gas-phase dissociative ionization e⁻ + ZnEt(OH) → ZnEt⁺ + OH + 2 e⁻ by CCSD(T)//ωB97X-D3(BJ) (remark: not checked against measurements) → thermodynamic threshold energy at 0 K 11.41 eV
gas-phase dissociative ionization e⁻ + CH2NH2 → CH2=NH⁺ + H + 2 e⁻, parent molecule: aminomethyl radical by CCSD(T)//ωB97X-D3(BJ) (remark: not checked against measurements) → thermodynamic threshold energy at 0 K 11.45 eV
gas-phase dissociative electron attachment e⁻ + SiH2(NsBu2) → SiH(NsBu2)⁻ + H by ωB97M-V//ωB97X-D3(BJ) (remark: not checked against measurements) → thermodynamic threshold energy at 0 K 1.98 eV
the gas-phase dissociative electron attachment e⁻ + C2H5Cl → CH2Cl + CH3⁻, parent molecule: chloroethane by PBE0-D3(BJ)//ωB97X-D3(BJ) (remark: not checked against measurements) → thermodynamic threshold energy at 0 K 3.74 eV
the gas-phase dissociative electron attachment e⁻ + VF4 → VF3⁻ + F by PBE0-D3(BJ)//ωB97X-D3(BJ) (remark: not checked against measurements; a structure keeps a stray imaginary mode) → thermodynamic threshold energy at 0 K 2.80 eV
the gas-phase dissociative electron attachment e⁻ + HOCH2CH2OH → CH2CH2OH⁻ + OH, parent molecule: ethylene glycol by ωB97M-V//ωB97X-D3(BJ) (remark: not checked against measurements) → thermodynamic threshold energy at 0 K 3.41 eV
electron-induced dipolar dissociation of gaseous GeF(OH)₂ into GeF(OH)⁺ and OH⁻ by B2GP-PLYP-D3(BJ)//ωB97X-D3(BJ) (remark: not checked against measurements) → thermodynamic threshold energy at 0 K 10.80 eV
gas-phase ion-pair formation e⁻ + IrMeCl → IrCl⁻ + CH3⁺ + e⁻ by r2SCAN-D4//ωB97X-D3(BJ) (remark: not checked against measurements; a ground state's spin is unsure) → thermodynamic threshold energy at 0 K 10.83 eV
gas-phase dissociative ionization e⁻ + SiF3(NHtBu) → SiF3 + NHtBu⁺ (rearranged) + 2 e⁻ by B2GP-PLYP-D3(BJ)//ωB97X-D3(BJ) (remark: not checked against measurements) → thermodynamic threshold energy at 0 K 9.77 eV
the gas-phase dissociative electron attachment e⁻ + ClO3 → ClO2⁻ + O by r2SCAN-D4//ωB97X-D3(BJ) (remark: not checked against measurements) → thermodynamic threshold energy at 0 K 0.01 eV
the gas-phase dissociative electron attachment e⁻ + GeMe3(StBu) → GeMe2(StBu) + CH3⁻ by B2GP-PLYP-D3(BJ)//ωB97X-D3(BJ) (remark: not checked against measurements) → thermodynamic threshold energy at 0 K 3.30 eV
electron-induced breakup of a free Rh(OH) molecule into atomic rhodium, the OH⁺ cation and 2 outgoing electrons by CCSD(T)//ωB97X-D3(BJ) (remark: not checked against measurements; a ground state's spin is unsure; an atom's spin-orbit lowering may be too small) → thermodynamic threshold energy at 0 K 15.94 eV